Calculated properties

When monoclinic LiAs (space group P2_1/c) is calculated with r2SCAN meta-GGA, the valence-band separation Ev1 − Ev2 is 0.00 eV.
When tetragonal Ta2Rh2InSb (space group I-42d) is calculated with r2SCAN meta-GGA, the valence-band separation Ev1 − Ev2 is 0.00 eV.
We ran r²SCAN+rVV10 on C7H16N2O9 (space group P21212) and found that its valence-band separation Ev1 − Ev2 is 0.00 eV.
We ran r2SCAN meta-GGA on orthorhombic NaRhGeO4 (space group Imma) and found that its valence-band separation Ev1 − Ev2 is 0.00 eV.